CrNa2Te2 in C2/m by r2SCAN+rVV10 -> calculated density 4.12 g cm⁻³, energy above the convex hull of competing phases 112 meV atom⁻¹, cohesive energy 2.94 eV/atom
Pd3P in Pnma by PBE -> calculated density 9.72 g cm⁻³, energy above the convex hull of competing phases -51 meV atom⁻¹, cohesive energy 4.15 eV/atom, D(E_F) 0.36 per eV per atom [experimental value: density 10.275 g/cm³ (x-ray)]
VTaYLuO8 in C2 by r²SCAN -> calculated density 7.28 g cm⁻³, energy above the convex hull of competing phases 28 meV atom⁻¹, cohesive energy 7.03 eV/atom
α-MgSO4 by PBE -> calculated density 2.87 g cm⁻³, energy above the convex hull of competing phases -53 meV atom⁻¹, cohesive energy 4.76 eV/atom [experimental value: density 2.93 g/cm³; MgSO4 (phase not stated): cohesive energy 2708.1 kJ/mol (298 K)]
Sb2O3 in Cmc21 by r2SCAN+rVV10 -> calculated density 5.63 g cm⁻³, energy above the convex hull of competing phases 20 meV atom⁻¹, cohesive energy 4.26 eV/atom [experimental value: Sb2O3 (phase not stated): cohesive energy 4.0547 eV per atom (0 K); Sb2O3 (valentinite, Pccn): density 5.76 g/cm³ (298 K)]
PtIr2Mo2B5 in Imm2 by r²SCAN -> calculated density 12.77 g cm⁻³, energy above the convex hull of competing phases 17 meV atom⁻¹, cohesive energy 6.59 eV/atom, D(E_F) 0.41 per eV per atom
V3NbO8 in Cm by r2SCAN+U -> calculated density 4.25 g cm⁻³
Sc3Cu2CsTe6 in C2/m by r²SCAN -> calculated density 5.41 g cm⁻³, energy above the convex hull of competing phases -16 meV atom⁻¹, cohesive energy 4.00 eV/atom
Mn2CuF6 in P-1 by r2SCAN+U -> calculated density 4.54 g cm⁻³, energy above the convex hull of competing phases 23 meV atom⁻¹
orthorhombic perovskite UBaO3 by PBE -> calculated density 8.13 g cm⁻³, energy above the convex hull of competing phases 7 meV atom⁻¹, cohesive energy 6.55 eV/atom, D(E_F) 1.07 per eV per atom [experimental value: UBaO3 (perovskite type): density 8.324 g/cm³ (X-ray cell volume)]
AsI3 in P-1 by r2SCAN+D4 -> calculated density 4.70 g cm⁻³ [experimental value: AsI3 (rhombohedral, R-3): density 4.63 g/cm³]
Na5Rh2OsO8 in C2/m by r²SCAN -> calculated density 6.05 g cm⁻³, cohesive energy 4.36 eV/atom
PdAgO3 in Cmmm by PBEsol -> calculated density 7.49 g cm⁻³, D(E_F) 0.46 per eV per atom
rock salt LaSb by r²SCAN -> calculated density 6.12 g cm⁻³, energy above the convex hull of competing phases -293 meV atom⁻¹, cohesive energy 4.77 eV/atom, D(E_F) 0.057 per eV per atom [experimental value: cohesive energy 913 kJ/mol, or 4.73 eV per atom (heats of formation)]
Pb2NiWO6 in Fm-3m by r2SCAN+U -> calculated density 9.94 g cm⁻³, energy above the convex hull of competing phases 38 meV atom⁻¹
Li5CCl in P4/mmm by r2SCAN+rVV10 -> calculated density 1.52 g cm⁻³, cohesive energy 2.76 eV/atom